DFT results

- Sc₇Y₆Te₁₄ (R3̄), (31̄2̄4) surface plane: r²SCAN γ_surf 0.4 J/m2